HSE06 hybrid DFT gives the (312) facet of tetragonal Rh5Sb5Ta4 (space group #82) (outermost layer RhSb, subsurface Ta4Rh3Sb4, from the bulk band edges) an IP of 4.93 eV.
r2SCAN meta-GGA gives the (001) facet of orthorhombic Pd4Si6Y5 (space group #71) (outermost layer Y, subsurface 2 Pd) a surface energy σ of 1.64 J/m2.